Calculations on tetragonal MgMnNi2N [P4/mmm, No. 123] with GGA-PBEsol yield a net magnetic moment of 0.4 μB per atom. Calculations on tetragonal Fe4Ni5 [I4/m, No. 87] with GGA-PBEsol yield a net magnetic moment of 1.5 μB per atom. Calculations on ZrFe2B4 [Immm] with BEEF-vdW yield a net magnetic moment of 0.3 μB per atom. Calculations on tetragonal Fe2PbSi [P4/mmm, No. 123] with MS-B86bl yield a net magnetic moment of 1.0 μB per atom.